Simulation summary

With PBEsol, we obtain for sulvanite-type copper tantalum sulfide a highest phonon frequency at q = 0 for the cell used in the calculation of 414.9 cm⁻¹.

With GFN1-xTB (tight binding), we obtain for Al<sub>4</sub>P<sub>2</sub>AsSb [Pm, No. 6] a highest phonon frequency at q = 0 for the cell used in the calculation of 415.9 cm⁻¹.

With rigid-ion Morse (force field), we obtain for Zr<sub>2</sub>TiSnO<sub>8</sub> [I-4m2, No. 119] a highest phonon frequency at q = 0 for the cell used in the calculation of 988.1 cm⁻¹.

With PET-OMat-S+D3(BJ) (machine-learned potential), we obtain for Sc2AlInN4 [Pmm2] a highest phonon frequency at q = 0 for the cell used in the calculation of 669.8 cm⁻¹.

With LDA, we obtain for Cd<sub>2</sub>ZnSeTe<sub>2</sub> [Imm2, No. 44] a highest phonon frequency at q = 0 for the cell used in the calculation of 190.1 cm⁻¹.

With PET-OMAD-S (machine-learned potential), we obtain for InAsSb<sub>2</sub>Se<sub>2</sub>Te<sub>4</sub> [Imm2, No. 44] a highest phonon frequency at q = 0 for the cell used in the calculation of 155.7 cm⁻¹.

Calculations on NaAgLi<sub>2</sub>H<sub>8</sub>N<sub>4</sub> [C2, No. 5] with PET-MAD-S 1.6 (machine-learned potential) yield a highest phonon frequency at q = 0 for the cell used in the calculation of 3453 cm⁻¹.

Calculations on YLu<sub>3</sub>O<sub>6</sub> [R3, No. 146] with PBEsol yield a highest phonon frequency at q = 0 for the cell used in the calculation of 620.0 cm⁻¹.